Calculated properties

r²SCAN with HSE06 band edges run on film of RhGe on AlSb(110) (remark: this method failed a lab check: a barrier's change between two contacts on one III–V crystal; this method failed a lab check: a barrier's change between two nitrides or other such compounds on Si or Ge) finished: electron barrier = 1.01 eV, hole barrier = 0.564 eV
r²SCAN+rVV10 with HSE06 band edges run on Fm-3m Pb(110) on R-3m KYS2(10-14) (remark: this method failed a lab check: a barrier's change between two metals on one substrate) finished: electron barrier = 1.08 eV, hole barrier = 2.17 eV
r²SCAN with HSE06 band edges run on Rh2Ge on InGaAs2(001) (remark: this method failed a lab check: a barrier's change between two contacts on one III–V crystal; this method failed a lab check: a barrier's change between two nitrides or other such compounds on Si or Ge) finished: electron barrier = 0.0617 eV, hole barrier = 0.457 eV
r²SCAN+rVV10 with HSE06 band edges run on cubic Nb(100)/orthorhombic AlGaN2(010) [wurtzite (10-10)] interface (remark: this method failed a lab check: a barrier's change between two metals on one substrate) finished: electron barrier = 1.47 eV, hole barrier = 2.92 eV
r²SCAN+rVV10 with HSE06 band edges run on orthorhombic TiSi(110)/cubic GeTe(110) interface (remark: this method failed a lab check: a barrier's change between two metals on one substrate) finished: electron barrier = 0.265 eV, hole barrier = 0.0169 eV
r²SCAN+rVV10 with HSE06 band edges run on hexagonal Hf5Si3(0001)/cubic Ge(111) interface (remark: this method failed a lab check: a barrier's change between two metals on one substrate) finished: electron barrier = 0.401 eV, hole barrier = 0.270 eV
r²SCAN+rVV10 with HSE06 band edges run on trigonal TiSe2(0001)/hexagonal MoSe2(0001) interface (remark: this method failed a lab check: a barrier's change between two metals on one substrate) finished: electron barrier = 1.18 eV, hole barrier = 0.219 eV
r²SCAN+rVV10 with HSE06 band edges run on Fm-3m Pt(111) on Fd-3m MgIn2S4(100), fit 2 (remark: this method failed a lab check: a barrier's change between two metals on one substrate) finished: electron barrier = 0.464 eV, hole barrier = 2.26 eV
r²SCAN with hybrid band edges run on amorphous Al0.9In0.1O1.5 on GaN (remark: a learned potential made the glass; this method failed a lab check: barrier for electrons) finished: electron barrier = 1.35 eV
r²SCAN+rVV10 with HSE06 band edges run on cubic Nb(110)/orthorhombic CaSc2O4(001) interface (remark: this method failed a lab check: a barrier's change between two metals on one substrate) finished: electron barrier = 1.13 eV, hole barrier = 4.06 eV
r²SCAN+rVV10 with HSE06 band edges run on trigonal SiTe2(0001)/rhombohedral MoS2(0001) interface (remark: this method failed a lab check: a barrier's change between two metals on one substrate) finished: electron barrier = 0.609 eV, hole barrier = 0.802 eV
r²SCAN+rVV10 with HSE06 band edges run on monoclinic TaSe3(10-1)/tetragonal HfO2(101) interface (remark: this method failed a lab check: a barrier's change between two metals on one substrate) finished: electron barrier = 3.71 eV, hole barrier = 2.59 eV
r²SCAN+rVV10 with HSE06 band edges run on cubic NdSe(100)/cubic AlSb(110) interface (remark: this method failed a lab check: a barrier's change between two metals on one substrate; 4f levels left out) finished: electron barrier = 1.15 eV, hole barrier = 0.402 eV
r²SCAN+rVV10 with HSE06 band edges run on hexagonal La(0001)/cubic SrO(100) interface (remark: this method failed a lab check: a barrier's change between two metals on one substrate) finished: electron barrier = 0.349 eV, hole barrier = 4.43 eV
r²SCAN+rVV10 with HSE06 band edges run on tetragonal FePt(101)/monoclinic La2SiO5(010) interface (remark: this method failed a lab check: a barrier's change between two metals on one substrate) finished: electron barrier = 2.78 eV, hole barrier = 3.46 eV
r²SCAN+rVV10 with HSE06 band edges run on C2/m Pt3Si(10-1) on Fm-3m Mg2Si(110) (remark: this method failed a lab check: a barrier's change between two metals on one substrate) finished: electron barrier = 0.313 eV, hole barrier = 0.224 eV